Computed values

Task: estimate the r2SCAN result for Nd₂ONBr (P3m1, no. 156).
Answer: conduction-band effective mass 0.48 m_0

Task: estimate the r²SCAN+rVV10 result for OsBr₄ (Pbca, no. 61).
Answer: conduction-band effective mass 8.30 m_0

Q: What does r²SCAN+rVV10 give for BaSrSiSe4 (P21/m)?
A: The conduction-band effective mass is 0.92 m_0.

Q: What does r2SCAN give for TlNpVO6 (C2)?
A: The conduction-band effective mass is 6.10 m_0.